1. Lu3GeV7WO24 (space group P1): HSE (remark: the magnetic order is undecided) max. atomic moment 1.49 Bohr magnetons, magnetisation μ_0M 0.17 T, energy gain of the FM state over the most stable alternative spin configuration 0.0 meV per magnetic atom
2. Ni₆GaSi (space group P4/mmm): r²SCAN max. atomic moment 0.28 Bohr magnetons, magnetisation μ_0M 0.18 T, absolute DOS spin polarization at E_F 74 %, energy gain of the FM state over the most stable alternative spin configuration 13 meV per magnetic atom
3. Ba₃NTe (space group Imma): r²SCAN (remark: the magnetic order is undecided) max. atomic moment 0.04 Bohr magnetons, magnetisation μ_0M 0.06 T, absolute DOS spin polarization at E_F 35 %
4. Fe₃Al₈ (space group C2/c): r²SCAN max. atomic moment 1.18 Bohr magnetons, magnetisation μ_0M 0.00 T, absolute DOS spin polarization at E_F 0.00 %, energy gain of the FM state over the most stable alternative spin configuration -53 meV per magnetic atom
5. GdSn₂TaV₈O₂₈ (space group P-1): r2SCANh (remark: the magnetic order is undecided) max. atomic moment 6.87 Bohr magnetons, magnetisation μ_0M 0.12 T, energy gain of the FM state over the most stable alternative spin configuration 0.0 meV per magnetic atom
6. Zn₁₂AuHf₁₁O₃₆ (space group P1): HSE (remark: the magnetic order is undecided) max. atomic moment 0.37 Bohr magnetons, magnetisation μ_0M 0.02 T
7. Ba₃₂Ga₁₂O (space group P-1): r2SCAN+rVV10 max. atomic moment 0.33 Bohr magnetons, magnetisation μ_0M 0.01 T, absolute DOS spin polarization at E_F 70 %, energy gain of the FM state over the most stable alternative spin configuration 29 meV per magnetic atom
8. PbCu₄Au₃O₁₂ (space group P2): r²SCAN max. atomic moment 0.88 Bohr magnetons, magnetisation μ_0M 0.00 T, absolute DOS spin polarization at E_F 0.00 %, energy gain of the FM state over the most stable alternative spin configuration -24 meV per magnetic atom
9. Eu₃Zn₂Sb₄ (space group C2/m): r2SCAN+rVV10 max. atomic moment 6.84 Bohr magnetons, magnetisation μ_0M 0.97 T, absolute DOS spin polarization at E_F 81 %, energy gain of the FM state over the most stable alternative spin configuration 6 meV per magnetic atom
10. VWIn (space group P4/nmm): r²SCAN max. atomic moment 1.22 Bohr magnetons, magnetisation μ_0M 0.00 T, absolute DOS spin polarization at E_F 0.00 %, energy gain of the FM state over the most stable alternative spin configuration -4.4 meV per magnetic atom
11. Sr2NbO4 (space group Cmce): r²SCAN max. atomic moment 0.31 Bohr magnetons, magnetisation μ_0M 0.00 T, absolute DOS spin polarization at E_F 0.00 %, energy gain of the FM state over the most stable alternative spin configuration -7 meV per magnetic atom
12. Co3NiCu8 (space group P3m1): r²SCAN (remark: the magnetic order is undecided) max. atomic moment 1.98 Bohr magnetons, magnetisation μ_0M 0.53 T, absolute DOS spin polarization at E_F 43 %, energy gain of the FM state over the most stable alternative spin configuration 1 meV per magnetic atom
13. Sn₇OsSi₁₆O₄₈ (space group P2): r²SCAN (remark: the magnetic order is undecided) max. atomic moment 0.96 Bohr magnetons, magnetisation μ_0M 0.03 T
14. BaCuGeO (space group P4/nmm): r2SCAN+rVV10 (remark: the magnetic order is undecided) max. atomic moment 0.29 Bohr magnetons, magnetisation μ_0M 0.04 T, absolute DOS spin polarization at E_F 75 %, energy gain of the FM state over the most stable alternative spin configuration 1 meV per magnetic atom
15. CoNi5Ge3 (space group P63/mcm): r²SCAN max. atomic moment 1.52 Bohr magnetons, magnetisation μ_0M 0.15 T, absolute DOS spin polarization at E_F 17 %, energy gain of the FM state over the most stable alternative spin configuration 9 meV per magnetic atom
16. Sr₃LaAs₂Te (space group C2): r²SCAN max. atomic moment 0.31 Bohr magnetons, magnetisation μ_0M 0.00 T, energy gain of the FM state over the most stable alternative spin configuration -9 meV per magnetic atom
17. Cu₆Al₁₉Se₃₂ (space group Cm): r²SCAN (remark: the magnetic order is undecided) max. atomic moment 0.09 Bohr magnetons, magnetisation μ_0M 0.01 T, absolute DOS spin polarization at E_F 50 %
18. Ag₂Mn(CO₃)₂ (space group R-3): r2SCAN+U+rVV10 max. atomic moment 4.27 Bohr magnetons, magnetisation μ_0M 0.00 T, energy gain of the FM state over the most stable alternative spin configuration -6 meV per magnetic atom
19. Ni₂Pt (space group P2₁/m): r²SCAN max. atomic moment 0.99 Bohr magnetons, magnetisation μ_0M 0.63 T, absolute DOS spin polarization at E_F 63 %, energy gain of the FM state over the most stable alternative spin configuration 14.2 meV per magnetic atom
20. FeGa₅ (space group I4/mcm): r²SCAN max. atomic moment 1.78 Bohr magnetons, magnetisation μ_0M 0.20 T, absolute DOS spin polarization at E_F 36 %, energy gain of the FM state over the most stable alternative spin configuration 28 meV per magnetic atom
21. MnCoB₈ (space group P2/m): r²SCAN max. atomic moment 0.79 Bohr magnetons, magnetisation μ_0M 0.29 T, absolute DOS spin polarization at E_F 25 %, energy gain of the FM state over the most stable alternative spin configuration 8 meV per magnetic atom
22. Ag₄Ir₄O₁₃ (space group F-43m): r²SCAN (remark: the magnetic order is undecided) max. atomic moment 0.21 Bohr magnetons, magnetisation μ_0M 0.01 T, absolute DOS spin polarization at E_F 23 %, energy gain of the FM state over the most stable alternative spin configuration -1 meV per magnetic atom
23. Ba₉Fe₃N₁₀ (space group P6₃/m): r²SCAN max. atomic moment 1.46 Bohr magnetons, magnetisation μ_0M 0.00 T, energy gain of the FM state over the most stable alternative spin configuration -13.4 meV per magnetic atom
24. MnFe6B2 (space group Immm): r²SCAN max. atomic moment 3.27 Bohr magnetons, magnetisation μ_0M 2.22 T, absolute DOS spin polarization at E_F 38 %, energy gain of the FM state over the most stable alternative spin configuration 10 meV per magnetic atom